Computed values

With Tersoff (force field), we obtain for Ge2Si (I41/amd) (+3% biaxial strain in the (001) plane, other dimensions held) an energy relative to the unstrained structure of 22.18 meV atom⁻¹ and a ⟨σ_∥⟩ (tension positive) of 5.113 GPa.

With PET-MAD-S 1.6 (machine-learned potential), we obtain for antiperovskite Na3OCl (under biaxial strain of +1.5% in the (001) plane) an energy relative to the unstrained structure of 2.044 meV atom⁻¹ and a ⟨σ_∥⟩ (tension positive) of 1.201 GPa.

Calculations on ZrSiC2 (P3m1) (+2.4% uniaxial strain along [11-20]) with r2SCAN yield an energy relative to the unstrained structure of 4.534 meV atom⁻¹ and a uniaxial normal stress (compression negative) of 4.459 GPa.

Calculations on tetragonal CaC2 (ε_[110] = +3%, uniaxial) with PBEsol+D3 yield an energy relative to the unstrained structure of 4.110 meV atom⁻¹ and a uniaxial normal stress (compression negative) of 2.722 GPa.